{"formula": "Sc5Ga2Al", "sg": "No. 140", "xc": "r2SCAN meta-GGA", "formation energy from the elements [eV per atom]": -0.5}
{"formula": "SrZr3N4", "sg": "No. 166", "xc": "r2SCAN meta-GGA", "formation energy from the elements [eV per atom]": -1.8}
{"formula": "Rb2PtS2", "sg": "No. 36", "xc": "r2SCAN+rVV10", "formation energy from the elements [eV per atom]": -1.1}
{"formula": "Na3Tl4AgI8", "sg": "No. 166", "xc": "r2SCAN+rVV10", "formation energy from the elements [eV per atom]": -0.9}
{"formula": "Tl3OsCl7", "sg": "No. 8", "xc": "r2SCAN+rVV10", "formation energy from the elements [eV per atom]": -1.0}
{"formula": "CaSnBi2", "sg": "No. 123", "xc": "r2SCAN+rVV10", "formation energy from the elements [eV per atom]": -0.4}
{"formula": "Ag6Ga5", "sg": "C2/m", "xc": "r2SCAN meta-GGA", "formation energy from the elements [eV per atom]": 0.1}
{"formula": "NaScIn2Br6", "sg": "No. 146", "xc": "r2SCAN+rVV10", "formation energy from the elements [eV per atom]": -1.4}
{"formula": "Ni2CoSe6", "sg": "No. 12", "xc": "r2SCAN+rVV10", "formation energy from the elements [eV per atom]": -0.3}
{"formula": "PdAuF6", "sg": "No. 2", "xc": "r2SCAN meta-GGA", "formation energy from the elements [eV per atom]": -1.3}
{"formula": "Ba4Al3Ge5", "sg": "P-6m2", "xc": "r2SCAN meta-GGA", "formation energy from the elements [eV per atom]": -0.6}
{"formula": "CuAsF5", "sg": "No. 15", "xc": "r2SCAN+U+rVV10", "formation energy from the elements [eV per atom]": -2.0}